Simulation summary

When 2L BN (parallel, Ab/Bc) (+4% in-plane biaxial strain, sites labeled bottom to top, uppercase for anions and lowercase for cations) is calculated with HSE06 on r²SCAN+rVV10 geometries (remark: not checked against measurements), the V_top − V_bottom (mean electrostatic potential at each layer's atoms) is 130.9 mV.

We ran HSE06 on r²SCAN+rVV10 geometries on antiparallel bilayer SnS2 with AbC AcB stacking (-4% in-plane biaxial strain, sites labeled bottom to top, uppercase for anions and lowercase for cations) (remark: not checked against measurements) and found that its V_top − V_bottom (mean electrostatic potential at each layer's atoms) is -1.5 mV.

When bilayer InSe (parallel, AbbA BccB stacking) (-1% in-plane biaxial strain, sites labeled bottom to top, uppercase for anions and lowercase for cations) is calculated with rev-vdW-DF2 with spin-orbit coupling (remark: not checked against measurements), the V_top − V_bottom (mean electrostatic potential at each layer's atoms) is -13.7 mV.